When W2I3Cl3 (P-62m) is calculated with r2SCAN+U+rVV10, the largest atomic moment is 1.86 μB and the magnetisation is 0.00 T.

We ran r2SCAN on U3MnSb5 (P63/mcm) and found that its largest atomic moment is 4.09 μB, its magnetisation is 0.61 T, its size of the spin polarisation at Fermi level is 63 % and its lead of parallel spins over the best other order is 55 meV per magnetic atom.

When K2MnF4 (I4/mmm) is calculated with r2SCAN+U+rVV10, the largest atomic moment is 4.20 μB, the magnetisation is 0.00 T and the lead of parallel spins over the best other order is -27 meV per magnetic atom. Measurements on K2MnF4 (I4/mmm) find an ordered moment of 4.54 μB (K2NiF4 type, single crystal, for Mn, 4.2 K, neutron scattering).

We ran r2SCAN on PbGd2TiO6 (Cmc21) and found that its largest atomic moment is 6.84 μB, its magnetisation is 0.00 T and its lead of parallel spins over the best other order is -2 meV per magnetic atom.